First-principles data

C15 Laves phase BaPt$_{2}$, element: H by r²SCAN => calculated band gap after filling with hydrogen 0.00 eV
CsCl-type LaIn (Pm-3m), element: H by r²SCAN => calculated band gap after filling with hydrogen 0.00 eV
La$_{4}$As$_{3}$ (I$\bar{4}$3d, no. 220), element: H by r²SCAN => calculated band gap after filling with hydrogen 0.00 eV